DFT results

crystal; space group; system; method; theoretical electronic band gap [eV]
RhGaS; Pmn2_1, No. 31; under uniaxial strain of +2% in the [010] direction; DFT-HSE06; 0.8
InGaBi2; I-42d, No. 122; -; rev-vdW-DF2; 0.0
KInCl3; R3; +1% biaxial strain in the (0001) plane; DFT-HSE06; 3.1
V2PtSi2; Immm, No. 71; -; DFT-HSE06; 0.0